{"formula": "MgO", "sg": "No. 225", "case": "selenium replacing oxygen", "xc": "r²SCAN with HSE06 band edges", "remark": "a further charge may be stable; a charge may not be stable; the carriers may be the host's own", "max. stable charge state q [e]": 4}
{"formula": "amorphous silicon nitride with excess silicon and 13 at.% incorporated H (SiN:H, simulated as Si₅₂N₅₆H₁₆)", "case": "reaction Si-N + HF → Si-F + H-N of one molecule with one Si-N bond, at one 1.71 Å bond picked as typical, with the attacked Si bonded to 1 H and 3 N, and the leaving N to 3 Si at angles of 115° and 118° to the bond", "xc": "r²SCAN+rVV10", "remark": "this method missed its lab check on reaction energies; the glass is a bond-switching model; the attacked bond doesn't fully break", "ΔGr (T = 25 °C, pi = 1 bar for every gas) [eV]": 1.32, "ΔGr (T = 400 °C, pi = 1 bar for every gas) [eV]": 1.93, "ΔGr (T = 900 °C, pi = 1 bar for every gas) [eV]": 2.72}